Simulation summary

At the rev-vdW-DF2 level, the reaction CCH2CH2CCCH2CHC* + O* → CCH2CH2CCCHCHC* + OH* on Ru(0001) shows a C-H distance in the transition state (breaking bond) of 1.47 Å, a H-O distance in the transition state (forming bond) of 1.18 Å, a magnitude of the transition state's imaginary frequency (rigid slab) of 1405 cm-1, a net Bader charge on the adsorbate in the transition state of -1.90 e and a zero-point correction to the forward barrier of -0.17 eV. At the rev-vdW-DF2 level, CCHCH2CHC* + O* -> CCHCHCHC* + OH* on Ir (111) (remark: a much lower path may exist) shows a C-H distance in the transition state (breaking bond) of 1.27 Å, a H-O distance in the transition state (forming bond) of 1.35 Å, a magnitude of the transition state's imaginary frequency (rigid slab) of 1008 cm-1, a net Bader charge on the adsorbate in the transition state of -1.10 e and a zero-point correction to the forward barrier of -0.14 eV. At the rev-vdW-DF2 level, the reaction Rh(cod)(Cp)* + O* → Rh(cyclo[CCHCHCHCH])(cod)* + OH* on Rh(111) (cod: 1,5-cyclooctadiene) shows a C-H distance in the transition state (breaking bond) of 1.43 Å, a H-O distance in the transition state (forming bond) of 1.24 Å, a magnitude of the transition state's imaginary frequency (rigid slab) of 1466 cm-1, a net Bader charge on the adsorbate in the transition state of -0.57 e and a zero-point correction to the forward barrier of -0.14 eV. At the rev-vdW-DF2 level, CH3CH2C(C)O(ads) → CH3CHC(C)O(ads) + H(ads) on the Mo(321) surface shows a C-H distance in the transition state (breaking bond) of 1.47 Å, a magnitude of the transition state's imaginary frequency (rigid slab) of 819 cm-1, a net Bader charge on the adsorbate in the transition state of -1.64 e and a zero-point correction to the forward barrier of -0.16 eV.